DFT results

VN [P-6m2], dissolved Mo, rich limits set by the pure elements or spontaneous vacancies, ignoring other compounds
functional: r2SCAN
remark: not checked against measurements; this route is in doubt
equilibrium activation energy for diffusion by the interstitial mechanism, relative to its most stable site (V-rich limit): 11.85 eV
equilibrium activation energy for diffusion by the interstitial mechanism, relative to its most stable site (N-rich limit): 14.56 eV